{"compound": "tetragonal As2BaCoFe", "space_group": "I-4m2, tetragonal", "system": "(100) slab, 3.9 Å thick", "method": "optB86b-vdW", "remark": "doubtful", "theoretical bandgap energy [eV]": 0.0}
{"compound": "trigonal Co8NbTa2Ti", "space_group": "P3m1, trigonal", "system": "neutral vacant cobalt site (VCo) (site 3 of 4), 36 atoms per supercell, pure elements as reference", "method": "PET-OMat-S (machine-learned potential)", "formation energy [eV]": 1.8}
{"compound": "GaAl2N3", "space_group": "P3m1", "system": "C substituting for N (next to 4 Al), 1 in 12", "method": "revPBE", "remark": "doubtful: the moment doesn't fit the electron count, so bands are partly filled on this k-mesh", "net spin magnetic moment per cell [μ_B]": 0.772, "largest atomic spin magnetic moment [μ_B]": 0.142}
{"compound": "CaZnF4", "space_group": "I41/a", "system": "(001) surface, 11.2 Å film", "method": "LDA", "electron affinity (EA) [eV]": 4.0}
{"compound": "orthorhombic HfN3Zr2", "space_group": "Immm, orthorhombic", "system": "(001) slab, 14.4 Å thick", "method": "optB86b-vdW", "remark": "doubtful: it includes the strain energy of another functional's geometry", "γ_surf [J/m^2]": 2.9}
{"compound": "tetragonal Pb4Pt", "space_group": "P4/nbm, tetragonal", "system": "(101) slab, 8.9 Å thick", "method": "PBE", "remark": "doubtful: it includes the strain energy of another functional's geometry", "γ_surf [J/m^2]": 0.4}
{"compound": "orthorhombic O8SiZr3", "space_group": "Cmmm, orthorhombic", "system": "neutral vacant oxygen site (VO) (next to 3 Zr), 24 atoms per supercell, pure elements as reference", "method": "PBE", "remark": "doubtful: it includes the strain energy of another functional's geometry", "formation energy [eV]": 6.1}
{"compound": "orthorhombic CdSSeZn", "space_group": "Pmc21, orthorhombic", "system": "neutral sulfur antisite on the selenium site (SSe), 32 atoms per supercell, pure elements as reference", "method": "PET-OMat-S (machine-learned potential)", "formation energy [eV]": -0.1}
{"compound": "orthorhombic Al2O5Sn", "space_group": "Cmcm, orthorhombic", "method": "LDA", "electron effective mass m* [mₑ]": 0.38}
{"compound": "monoclinic AlGaIn2O6", "space_group": "Cm, monoclinic", "method": "PBE", "enthalpy of formation [eV atom⁻¹]": -1.9}
{"compound": "monoclinic CdMgSeTe3Zn2", "space_group": "Pm, monoclinic", "method": "PBE", "mean atomic volume [Å3/atom]": 31}
{"compound": "alpha-F2Pb", "space_group": "Pnma, orthorhombic", "system": "(010) slab, 7.7 Å thick", "method": "PBE", "electron affinity (EA) [eV]": 2.4}
{"compound": "HfSnO4", "space_group": "I41/a", "method": "HSEsol", "remark": "doubtful: it includes the strain energy of another functional's geometry", "HfO2–SnO2 mixing energy (P42/nmc endmembers as reference) [meV/atom]": -27.78}
{"compound": "tetragonal ordered Ge0.5Si0.5O2", "space_group": "P-421m, tetragonal", "system": "(001) slab, 16.7 Å thick", "method": "LDA", "theoretical bandgap energy [eV]": 0.9}
{"compound": "monoclinic PtSSe3Sn", "space_group": "Pm, monoclinic", "system": "neutral vacant sulfur site (VS) (next to 2 Pt and 1 Sn), 24 atoms per supercell, pure elements as reference", "method": "LDA", "remark": "doubtful: it includes the strain energy of another functional's geometry", "formation energy [eV]": 2.3}
{"compound": "monoclinic AlAs5In5P", "space_group": "Pm, monoclinic", "method": "WC", "remark": "doubtful: it includes the strain energy of another functional's geometry", "In6PAs5–Al6PAs5 mixing energy (Pm endmembers as reference) [meV/atom]": 11.81}